{"compound": "pre-reaction complex of the gas-phase ligand exchange HfH3F + BH3 → HfH4 + BH2F", "system": "spin singlet", "method": "ωB97X-D3(BJ)", "Hf-F internuclear distance for the bond broken in going from reactants to products [Å]": 1.90, "MBO(Hf–F) for the bond broken during the reaction": 1.04, "B-H internuclear distance for the bond broken in going from reactants to products [Å]": 1.26, "MBO(B–H) for the bond broken during the reaction": 0.68, "Hf–H distance (bond formed in the reaction) [Å]": 2.12, "Mayer bond order of the Hf–H bond formed in the reaction": 0.29}
{"compound": "amorphous oxide with a metal composition of In:Ga:Zn = 1:2:1", "system": "O atom (bonded to 2 In, 1 Ga and 1 Zn; 3.61 Å from the defect) at an O vacancy (charge +2; the missing O was bonded to 1 In, 1 Ga and 1 Zn; nearest metals Zn at 2.4 Å, Ga at 2.8 Å, In at 2.9 Å, Ga at 3.1 Å and Ga at 3.2 Å)", "method": "HSE06 on r²SCAN geometries", "remark": "such values missed their lab check; a learned potential made the glass", "¹⁷O quadrupolar coupling constant C_Q [MHz]": 5.84}
{"compound": "α-aluminum(III) oxide", "system": "defect pair of oxygen-site carbon and aluminum-site hafnium, charge -1, atom: Hf with 1 C at 1.97 Å and 5 O at 1.99 to 2.18 Å, part of the defect", "method": "PBEsol ΔSCF on r²SCAN geometries", "remark": "such values missed their lab check, which had only other elements; the frozen core may make Hf's shifts 10 to 20% too large", "Hf 4f core-level shift with respect to Hf_Al in the +1 charge state [eV]": -2.80}
{"compound": "a-In-Zn-O (cation ratio In:Zn = 2:1)", "system": "O atom (bonded to 2 In and 2 Zn; 3.72 Å from the defect) at an O vacancy (charge +2; the missing O was bonded to 2 In and 1 Zn; nearest metals Zn at 1.5 Å, In at 2.1 Å, Zn at 2.7 Å, In at 2.9 Å and Zn at 3.1 Å)", "method": "LAK on r²SCAN geometries", "remark": "such values missed their lab check; a learned potential made the glass", "¹⁷O quadrupolar coupling constant C_Q [MHz]": 2.48}
{"compound": "SiO2(101) (α-cristobalite, 4.9 single silanols/nm²)", "system": "band of the Si-O stretch of O bonded to Hf and Si (mixed with the Hf-O stretch of O bonded to Hf and Si; one mode per cell) at the reacting site after the step O-HfI3* + H2O → O-HfI2(OH)* + HI (earlier: HfI4 binds at O-H and loses I as HI), 1.6 nm² surface cell", "method": "r²SCAN+rVV10", "remark": "not checked against measurements; the product may have lower forms", "infrared intensity per cell for polarization perpendicular to the surface [km/mol]": 400}
{"compound": "TiAlN2", "space_group": "I41/amd", "system": "helium interstitial migration, maximum over directions, along [001], 1 bar of helium, treated as a dilute solid solution with no compound phases", "method": "r²SCAN+rVV10 + harmonic transition-state theory on rescaled r²SCAN geometries and vibrations", "remark": "not checked against measurements", "log₁₀ of the permeability Φ (atoms m⁻¹ s⁻¹) at 100 °C": -58.7, "log₁₀ of the permeability Φ (atoms m⁻¹ s⁻¹) at 400 °C": -25.5, "log₁₀ of the permeability Φ (atoms m⁻¹ s⁻¹) at 800 °C": -10.0}
{"compound": "gaseous MoCl5(hmds)", "system": "name: (bis(trimethylsilyl)amido)pentachloromolybdenum", "method": "binary-encounter-Bethe (BEB) theory on G0W0 levels//ωB97X-D3(BJ)", "remark": "not checked against measurements", "total electron-impact ionization cross section at 10 eV [Å²]": 0.0624, "total electron-impact ionization cross section at 12 eV [Å²]": 1.95, "total electron-impact ionization cross section at 15 eV [Å²]": 8.07, "total electron-impact ionization cross section at 20 eV [Å²]": 20.6, "total electron-impact ionization cross section at 30 eV [Å²]": 37.2, "total electron-impact ionization cross section at 50 eV [Å²]": 49.5}
{"compound": "V_O near the a-Al2O3/1L-WSe2 interface", "system": "d = 4.9 Å from interface 2 into a-Al2O3, local coordination 3 × Al", "method": "HSE06+D3(BJ)", "remark": "one site in one model; shallow levels aren't counted; a lower structure may be missing", "lowest-energy charge state when the Fermi level lies at the monolayer WSe2 valence-band edge [e]": 2, "energetically favored charge state for a Fermi energy at the bottom of the conduction band of single-layer WSe2 [e]": 0.00}